Simulation summary

* polar orthorhombic HfO$_{2}$ in Pca2$_{1}$, #29, N atom occupying an O lattice site complexed with a F atom occupying an O lattice site (N$_\text{O}$–F$_\text{O}$), lowest formation energy configuration for each q: DFT-HSE06 (remark: the supercell may bias an open shell's anisotropy; not checked against measurements) P$_{min}$ (q = +1, E$_{F}$ at VBM), lowest principal value of the elastic dipole tensor P$_{ij}$ (P > 0 for expansion) 0.5 eV, middle of the three eigenvalues of the elastic dipole P, charge state q = +1, Fermi level pinned at the VBM, P > 0 for expansion 3.8 eV, highest elastic dipole principal value for the defect with charge +1, Fermi level at the top of the valence band (expansion positive) 6.4 eV
* reaction between adsorbed cyclo[C(C(CH)(CH$_{3}$))CHCHC(CH$_{2}$)CHCH] and adsorbed O that yields adsorbed cyclo[C(C(C)(CH$_{3}$))CHCHC(CH$_{2}$)CHCH] and OH on Ru(10$\bar{1}$1): harmonic transition-state theory on optB88-vdW//rev-vdW-DF2 (remark: the same calculation in rev-vdW-DF2 missed its lab check on barriers) log10 of the site-normalized forward rate constant in s⁻¹ at unit coverages, 200 °C -1.3, log10 of the site-normalized forward rate constant in s⁻¹ at unit coverages, 300 °C 1.2, log10 of the site-normalized forward rate constant in s⁻¹ at unit coverages, 400 °C 3.0, log10(k$_{rev}$/s⁻¹) at 300 °C, per site at unit coverages 3.9
* V2N in P-31m, Al migration by the vacancy mechanism, on V's site, paired with a vacancy of V: DFT-r2SCAN QTAIM (Bader) net atomic charge of Al at the saddle point 1.71 e, m_Al at the TS 0.0 Bohr magnetons, transition-state relaxation volume 0.5 Å³, nearest aluminum-nitrogen distance at the transition state 1.99 Å
* S diffusion in bulk fcc Rh: RPBE (remark: the same calculation in r2SCAN missed its lab check) energy barrier for migration of the pair formed by S on a Rh site and a Rh vacancy 0.96 eV, migration barrier of the S interstitial or interstitialcy 1.74 eV